Simulation summary

acid attack by aqueous H$_{3}$O⁺ on the silicon nitride model cluster SiF$_{3}$-NHSiH$_{3}$ with hydrolysis of its Si–N bond (no further explicit solvent waters, etchant at 1 M, associative pathway) was studied in ωB97M-V/SMD//B3LYP-D4 (remark: this method missed its lab check; the change with temperature is unreliable; with so few waters the barrier may be far off; ωB97M-V's Si-N barriers are far below those from measured etch rates), where its overall free-energy barrier ΔG‡ (80 °C, largest climb from the reactants or any earlier minimum) equals 90.3 kJ mol⁻¹, its log₁₀(k$_{TST}$/s⁻¹) per bond (80 °C, [etchant] = 1 M) equals -0.5, its overall free-energy barrier ΔG‡ (160 °C, largest climb from the reactants or any earlier minimum) equals 93.1 kJ mol⁻¹ and its log₁₀(k$_{TST}$/s⁻¹) per bond (160 °C, [etchant] = 1 M) equals 1.7.

Within rev-vdW-DF2, a bilayer of WSSe (Se-W-S from the bottom) on WSSe (S-W-Se from the bottom) in AbA BcB stacking (at +4% biaxial strain, sites lettered from the bottom, anions in capitals) (remark: not checked against measurements) is found to have a valence band maximum with respect to the top-surface vacuum level of -5.670 eV and an E$_{CBM}$ − E$_{vac}$ (top side) of -4.913 eV.

the transition state in the aqueous cleavage of the Si-O bond of Si(CH3)2-O in the ring Si(CH3)2O(SiH2O)3 (a cluster model of a low-k organosilicate) by HF with H3O⁺ (3 further explicit waters, etchant at 1 mol/L, its parts already together, direct path with no adduct; at this point: Si-F forms, Si-O breaks and 3 H transfers) was studied in ωB97M-V/SMD//B3LYP-D4, where its Si–O(leaving group) Wiberg bond index equals 0.39, its IAO-derived charge of the silicon center equals 1.68 e, its IAO partial charge of the leaving oxygen atom equals -0.94 e and its WBI(Si–F, forming) equals 0.36.

Within BEEF-vdW on rev-vdW-DF2 geometries, an ordered monolayer of the phosphonic acid C12H27O3P (R-PO(OH)2 → RPO3H* + H*, R = dodecyl, H* on a surface anion) on clean hexagonal La$_{2}$O$_{3}$(0001) slab (areal density 2.99 nm⁻², 2-molecule supercell) (remark: not checked against measurements; protons moved, so the layer isn't quite the equation's product; includes a rearrangement of the surface) is found to have a ΔE$_{rxn}$ per molecule (vs uncoated surface + gas, negative if favourable) of -3.83 eV.